Computed values

| crystal | space group | case | theory | remark | result |
|---|---|---|---|---|---|
| Cu$_5$InTe | No. 123 | - | HSE06 | - | electronic density of states near the Fermi level (within about 0.2 eV) 0.183 states/eV per atom |
| Nb$_2$Pd | No. 140 | -2.4% isotropic strain within the (001) plane | WC | - | electronic density of states near the Fermi level (within about 0.2 eV) 1.148 states/eV per atom; E$_{strain}$ 23.90 meV atom⁻¹; avg. in-plane stress (+ = tension) -9.514 GPa |
| InTe | Fm-3m | +2.4% biaxial strain in the (111) plane, other dimensions held | LDA | - | electronic density of states near the Fermi level (within about 0.2 eV) 0.468 states/eV per atom; avg. Fermi velocity v$_F$ 9.959 10⁵ m/s; E$_{strain}$ 10.06 meV atom⁻¹; avg. in-plane stress (+ = tension) 2.524 GPa |
| Nb$_2$Mn$_3$Ge | No. 166 | - | HSE06 | - | electronic density of states near the Fermi level (within about 0.2 eV) 0.521 states/eV per atom; near-E$_F$ spin polarization -5.78 %; maximum atom-resolved spin moment 4.077 μ_B |
| Pb2Si3C4Ge | R3m | at 6 GPa | r2SCAN | - | electronic density of states near the Fermi level (within about 0.2 eV) 0.101 states/eV per atom |
| Ga3AlN2Sb2 | Cm | - | LDA | doubtful | electronic density of states near the Fermi level (within about 0.2 eV) 0.175 states/eV per atom |
| AgY$_2$ScC | No. 123 | - | WC | - | electronic density of states near the Fermi level (within about 0.2 eV) 1.088 states/eV per atom |
| Lu$_2$Rh$_3$Ge | No. 166 | - | r2SCAN+SOC | - | electronic density of states near the Fermi level (within about 0.2 eV) 0.544 states/eV per atom |
| Zr$_2$TiCu | No. 131 | - | MS-B86bl | - | electronic density of states near the Fermi level (within about 0.2 eV) 1.254 states/eV per atom |
| In$_2$Ga$_2$N$_3$As | No. 25 | - | LDA | - | electronic density of states near the Fermi level (within about 0.2 eV) 0.114 states/eV per atom |
| VRu$_2$Ga | No. 225 | - | LDA | - | electronic density of states near the Fermi level (within about 0.2 eV) 0.220 states/eV per atom; avg. Fermi velocity v$_F$ 4.177 10⁵ m/s |
| LaRu$_3$B$_2$ | No. 191 | - | PBEsol | - | electronic density of states near the Fermi level (within about 0.2 eV) 0.659 states/eV per atom; Drude plasma energy ħω_p averaged over directions 4.550 eV; in-plane Drude plasma frequency 4.191 eV; Drude plasma energy ħω_p along the c axis 5.196 eV; bulk resistivity × MFP, directional mean 10.58 10⁻¹⁶ Ω m²; basal-plane ρλ 11.80 10⁻¹⁶ Ω m² |